Calculated properties

AuLiI2 (R3m) was studied in PBEsol, where its CBM effective mass equals 0.09 mₑ. ScAlN2 (R-3m) was studied in PET-MAD-S 1.6 (machine-learned potential), where its Voigt–Reuss–Hill shear modulus equals 172.1 GPa, its Hill-averaged Young's modulus equals 409.4 GPa, its elastic constant C11 equals 471.8 GPa, its elastic constant C12 equals 110.9 GPa, its elastic constant C13 equals 73.35 GPa and its elastic constant C33 equals 515.9 GPa. Within PBEsol, Pd2GeSi (P2_1) ((001) in-plane biaxial strain of +0.8%) is found to have a mean density of states in a window of roughly ±0.2 eV centred on EF of 0.306 states/eV per atom, a strain energy Es of 0.713 meV atom⁻¹ and a mean in-plane stress σ∥ (positive = tensile) of 0.777 GPa. bismuthyl fluoride (BiOF) (R-3m) was studied in SevenNet-l3i5+D3(BJ) (machine-learned potential), where its energy relative to the P4/nmm phase equals 13.13 meV atom⁻¹.